| compound | case | functional | O-O bond distance at the defect site [Å] |
|---|---|---|---|
| cubic In₂O₃ | Ga–O complex (Ga_In–Oᵢ), charge state 0, C1 symmetry | PBEsol at r2SCAN's lattice | 1.477 |
| corundum (Al₂O₃) | La–O complex (La_Al–Oᵢ), charge state +1, C1 symmetry | RPBE at r2SCAN's lattice | 1.379 |